Computed values

At the r2SCAN level, Al₅ZnHf₂ (space group Pbam, orthorhombic) shows a D(E_F) of 0.28 per eV per atom.
According to r2SCAN, Pt₆Mg₅Sb (space group Immm, orthorhombic) has a V/N of 16.0 Å³ per atom.
At the r2SCAN+rVV10 level, InLaSr₂O (space group P4/mmm, tetragonal) shows a calculated bandgap energy of 0.00 eV.
According to HSE06, Co₂BiAgF₈ (space group Cmmm, orthorhombic) has a calculated minimum direct band gap of 4.04 eV and a calculated SOC-corrected band gap of 3.55 eV.